Computed values

Compound & Space group & System & Method & Remark & Result \\
\hline
Ba$_{2}$SrPbSe$_{4}$ & P2/m, #10 & neutral Ba monovacancy (site 2 of 2), 32-atom cell & r²SCAN & doubtful: the moment doesn't fit the electron count, so bands are partly filled on this k-mesh & net spin magnetization integrated over the cell 1.877 μ_B; maximum site-projected spin moment 0.127 μ_B \\
MoSeTe & Imm2, #44 & Bi-on-Se substitution (site 2 of 2), 1 in 8 & rVV10 & doubtful: the moment doesn't fit the electron count, so bands are partly filled on this k-mesh & net spin magnetization integrated over the cell 0.766 μ_B; maximum site-projected spin moment 0.128 μ_B \\
K3BP2 & C2/c & Se substituting for P, 1 in 8 & GGA-PBEsol & - & net spin magnetization integrated over the cell 1 μ_B; maximum site-projected spin moment 0.180 μ_B \\
Mg$_{2}$CuInS$_{4}$ & I$\bar{4}$2m, #121 & Bi-on-S substitution, 1 in 16 & MS1 & doubtful & net spin magnetization integrated over the cell 0.333 μ_B; maximum site-projected spin moment 0.095 μ_B \\
In$_{2}$MnZr$_{2}$S$_{6}$ & C2/m, #12 & Pb-on-In substitution, 1 in 6 & r²SCAN+rVV10 & not the ground state & net spin magnetization integrated over the cell 14.02 μ_B; maximum site-projected spin moment 4.400 μ_B \\
ZnO2 & Pa-3 & Cu substituting for Zn, 1 in 16 & M05 & - & net spin magnetization integrated over the cell 1 μ_B; maximum site-projected spin moment 0.742 μ_B \\
barium zinc oxysulfide (BaZnOS) & P3m1, #156 & N-on-O substitution, 1 in 9 & vdW-DF-C09 & - & net spin magnetization integrated over the cell 1 μ_B; maximum site-projected spin moment 0.698 μ_B \\
AsOF & P2$_{1}$/c, #14 & P-on-O substitution, 12.5% P & BEEF-vdW & - & net spin magnetization integrated over the cell 1 μ_B; maximum site-projected spin moment 0.385 μ_B \\
BaSrBiSbO$_{6}$ & R3, #146 & Ge-on-Bi substitution, 1 in 4 & r²SCAN & - & net spin magnetization integrated over the cell 1 μ_B; maximum site-projected spin moment 0.204 μ_B \\
zinc-blende magnesium selenide & - & Mo-on-Mg substitution, 1 in 27 & GGA-PBEsol & - & net spin magnetization integrated over the cell 4 μ_B; maximum site-projected spin moment 2.610 μ_B \\
barium orthothiosilicate (Ba$_{2}$SiS$_{4}$) & P2$_{1}$/m, #11 & neutral Ba monovacancy (8-fold site), 28-atom cell & r²SCAN & doubtful & net spin magnetization integrated over the cell 2 μ_B \\
Sn$_{2}$TiO$_{4}$ & P4$_{2}$/mbc, #135 & Ir-on-Sn substitution, 1 in 8 & GGA-PBEsol & - & net spin magnetization integrated over the cell 1 μ_B; maximum site-projected spin moment 0.448 μ_B \\
Mn$_{6}$Ga$_{5}$ & P6$_{3}$/mmc, #194 & neutral Ga monovacancy (next to 2 Ga and 6 Mn), 44-atom cell & r²SCAN & doubtful & net spin magnetization integrated over the cell 83.05 μ_B \\
AuBiO$_{2}$ & C2/m, #12 & neutral Bi on the Au site (site 2 of 2), 32-atom cell & GGA-PBEsol & doubtful & net spin magnetization integrated over the cell 0.122 μ_B \\
Rb2MgFeH6 & P-3m1 & neutral Fe interstitial, 60-atom cell & r²SCAN+rVV10 & - & net spin magnetization integrated over the cell 4 μ_B; maximum site-projected spin moment 2.519 μ_B \\
Ra$_{2}$YOsO$_{6}$ & I4/mmm, #139 & neutral Y on the Os site, 40-atom cell & r²SCAN+rVV10 & not the ground state & net spin magnetization integrated over the cell 7 μ_B; maximum site-projected spin moment 1.212 μ_B \\
Ba$_{3}$NiO$_{4}$ & R$\bar{3}$c, #167 & F-on-O substitution (next to 6 Ba), 1 in 16 & r²SCAN & - & net spin magnetization integrated over the cell 7 μ_B; maximum site-projected spin moment 1.361 μ_B \\
NiAl & P-3m1 & neutral Al-on-Ni antisite (next to 3 Al and 9 Ni), 54-atom cell & r²SCAN & doubtful & net spin magnetization integrated over the cell 9.738 μ_B \\
Al3P2Sb & I-4m2 & Ge substituting for Al (next to 2 P and 2 Sb), 1 in 15 & GGA-PBEsol & doubtful: the moment doesn't fit the electron count, so bands are partly filled on this k-mesh & net spin magnetization integrated over the cell 0.630 μ_B; maximum site-projected spin moment 0.078 μ_B \\
FeCo$_{3}$ & I4/mmm, #139 & neutral O at an interstitial site, 32-atom cell & GGA-PBEsol & doubtful & net spin magnetization integrated over the cell 56.55 μ_B \\
Mg2C3 & Pnnm & Au substituting for Mg, 1 in 12 & GGA-PBEsol & doubtful & net spin magnetization integrated over the cell 0.402 μ_B; maximum site-projected spin moment 0.045 μ_B \\
thenardite-type cadmium orthosilicate & - & neutral Si monovacancy, 28-atom cell & r²SCAN+D4 & - & net spin magnetization integrated over the cell 4 μ_B; maximum site-projected spin moment 0.906 μ_B \\
CdZn$_{3}$Sn$_{2}$O$_{8}$ & R$\bar{3}$m, #166 & neutral Zn monovacancy, 28-atom cell & r²SCAN+D3(BJ) & - & net spin magnetization integrated over the cell 2 μ_B; maximum site-projected spin moment 0.205 μ_B \\
Zr6CI12 & R-3 & neutral H interstitial, 38-atom cell & r²SCAN+rVV10 & - & net spin magnetization integrated over the cell 1 μ_B; maximum site-projected spin moment 0.094 μ_B \\